DFT results

Calculations on the (100) orthorhombic Pd3Ag4 surface (space group Immm, #71) (4.2 Å thick film) with r2SCAN+D3(BJ)-ATM (remark: doubtful) yield a DOS near E_F (about ±0.2 eV) of 0.456 states/eV per atom. Calculations on a (100) film of NiHfAs2 (thickness t ≈ 10 Å (ordered-cell indices), P substitution at the outermost As sites) with HSEsol yield a DOS near E_F (about ±0.2 eV) of 0.426 states/eV per atom. Calculations on the (101) tetragonal PuIn surface (space group P4/mmm, #123) (10.5 Å thick film) with PBEsol+SOC yield a DOS near E_F (about ±0.2 eV) of 2.511 states/eV per atom. Calculations on the (100) orthorhombic Hf2PdSi2 surface (space group Immm, #71) (7.6 Å thick film) with HSE yield a DOS near E_F (about ±0.2 eV) of 0.606 states/eV per atom. With r2SCAN+SOC, we obtain for orthorhombic AuGa (space group Pnma, #62) a DOS near E_F (about ±0.2 eV) of 0.218 states/eV per atom. Calculations on a (10-10) film of Sc3Ru2Ir (roughly 8 Å in thickness, a {211} face of the cubic parent, outermost iridium substituted with rhodium) with GGA-PBEsol yield a DOS near E_F (about ±0.2 eV) of 0.665 states/eV per atom. With vdW-DF-C09, we obtain for the (010) monoclinic La6C2N surface (space group C2/m, #12) (3.6 Å thick film) a DOS near E_F (about ±0.2 eV) of 1.368 states/eV per atom. With vdW-DF-cx, we obtain for the (10-10) hexagonal LaIr surface (space group P63/mmc, #194) (15.4 Å thick film) a DOS near E_F (about ±0.2 eV) of 0.469 states/eV per atom. Calculations on the (100) tetragonal HfPdCuSi2 surface (space group I-4m2, #119) (3.8 Å thick film) with r²SCAN yield a DOS near E_F (about ±0.2 eV) of 0.497 states/eV per atom. With GGA-PBEsol, we obtain for a (10-10) film of Sr2CaAg6 (approximately 7 Å in thickness, {11-20}-oriented with respect to the parent hexagonal axes) (remark: doubtful: the k-mesh, or the interpolation on it, may be too coarse) a DOS near E_F (about ±0.2 eV) of 0.337 states/eV per atom. With GGA-PBEsol, we obtain for monoclinic Y4CTe2 (space group C2/m, #12) (remark: doubtful: the average over energy may be far from the value at the Fermi level itself, and can even change the other way) a DOS near E_F (about ±0.2 eV) of 0.678 states/eV per atom. Calculations on the (10-10) surface of ThIrAl (space group P-62m) (12.3 Å film) with GGA-PBEsol yield a DOS near E_F (about ±0.2 eV) of 0.729 states/eV per atom. With LDA, we obtain for the (110) tetragonal Ca5Zn4Ga surface (space group P4/mmm, #123) (10.2 Å thick film) a DOS near E_F (about ±0.2 eV) of 0.742 states/eV per atom. With r²SCAN, we obtain for tetragonal Sc4TiIr5 (space group P4/mmm, #123) (remark: doubtful) a DOS near E_F (about ±0.2 eV) of 0.405 states/eV per atom. Calculations on a (010) film of MgPd3P (thickness ≈ 8 Å, indices referred to the ordered cell) with OFR2 yield a DOS near E_F (about ±0.2 eV) of 0.542 states/eV per atom. Calculations on tetragonal FeNi5 (space group P4/mmm, #123) with WC yield a DOS near E_F (about ±0.2 eV) of 1.306 states/eV per atom, a spin polarization around the Fermi energy of -71.45 % and a maximum spin magnetic moment on a single atom of 2.591 Bohr magnetons.